DFT results

DFT-HSE06 gives ScInAl2N4 [C2/m] (remark: doubtful) a directionally averaged hole effective mass (harmonic mean) of 0.572 m_0. MS-PBEl gives orthorhombic ordered In<sub>0.8</sub>Al<sub>0.2</sub>P [Imm2, no. 44] a directionally averaged hole effective mass (harmonic mean) of 0.226 m_0. DFT-r2SCAN predicts that Sr6SnPbNF [F-43m] (remark: doubtful: the gap is so narrow that the bands may be inverted) has a directionally averaged hole effective mass (harmonic mean) of 0.060 m_0. optB88-vdW predicts that tetragonal Na<sub>2</sub>HOCl [P4mm, no. 99] (remark: doubtful) has a directionally averaged hole effective mass (harmonic mean) of 1.899 m_0. DFT-PBEsol gives monoclinic Ba<sub>4</sub>P<sub>2</sub>ClBr [P2/m, no. 10] (remark: doubtful) a directionally averaged hole effective mass (harmonic mean) of 1.323 m_0. optB88-vdW predicts that tetragonal GaK<sub>2</sub>F<sub>5</sub> [P4/mmm, no. 123] (remark: doubtful) has a directionally averaged hole effective mass (harmonic mean) of 3.765 m_0. HLE17 gives Ta2Nb2Co4SiGe3 [I-42m] (remark: doubtful) a directionally averaged hole effective mass (harmonic mean) of 0.546 m_0. r2SCAN+D3(BJ) predicts that monoclinic NbGaBaO<sub>5</sub> [C2/c, no. 15] has a directionally averaged hole effective mass (harmonic mean) of 2.845 m_0.